First-principles data

| Formula | Symmetry | Case | Theory | Remark | Result |
|---|---|---|---|---|---|
| InAl5N5P | Cm | neutral vacancy on the N sublattice (V_N) (site 2 of 5), supercell of 36 atoms | DFT (PBEsol) | - | density of states within about 0.4 eV of the Fermi level 0.104 states/eV per atom |
| BaBOF3 | P21/c | H substituting for F (site 2 of 3), 1 in 24 | HISS | doubtful: the cell isn't fully relaxed | calculated widest gap near the Fermi level 7.316 eV; calculated gap between filled and empty levels 7.316 eV |